{"compound": "Hf2TiSe6", "system": "sheet, -1% uniaxial strain in its plane, at right angles to a shortest lattice vector", "method": "PBEsol", "remark": "doubtful", "mean density of states in a window of roughly ±0.2 eV centred on EF [states/eV per atom]": 0.141}
{"compound": "Ge4Sn", "space_group": "I-4m2", "method": "r2SCAN", "mean density of states in a window of roughly ±0.2 eV centred on EF [states/eV per atom]": 0.020}
{"compound": "SnReSe4", "space_group": "P3m1", "system": "on the lattice of SnReS4", "method": "rev-vdW-DF2", "mean density of states in a window of roughly ±0.2 eV centred on EF [states/eV per atom]": 0.619, "spin polarization near the Fermi level [%]": 56.56, "highest spin magnetic moment among all atomic sites [μB]": 0.735}
{"compound": "TaGe2", "space_group": "I4/mmm", "method": "PBE", "mean density of states in a window of roughly ±0.2 eV centred on EF [states/eV per atom]": 0.285, "Fermi-surface average of vF [10⁵ m/s]": 7.742}
{"compound": "VPtSe4", "space_group": "C2/m", "system": "-2.4% biaxial strain in the (100) plane, other dimensions held", "method": "RPBE", "mean density of states in a window of roughly ±0.2 eV centred on EF [states/eV per atom]": 0.399, "spin polarization near the Fermi level [%]": 58.85, "highest spin magnetic moment among all atomic sites [μB]": 1.349}
{"compound": "HfTi3Si4", "space_group": "Pm", "system": "-1% biaxial strain in the (001) plane", "method": "PBEsol", "mean density of states in a window of roughly ±0.2 eV centred on EF [states/eV per atom]": 0.291, "E_strain [meV atom⁻¹]": 2.825, "mean in-plane stress σ∥ (positive = tensile) [GPa]": -2.983}
{"compound": "TaGe", "space_group": "I-4m2", "method": "r2SCAN+SOC", "mean density of states in a window of roughly ±0.2 eV centred on EF [states/eV per atom]": 0.527}
{"compound": "cubic perovskite BaMoO3", "method": "r2SCAN", "mean density of states in a window of roughly ±0.2 eV centred on EF [states/eV per atom]": 0.399}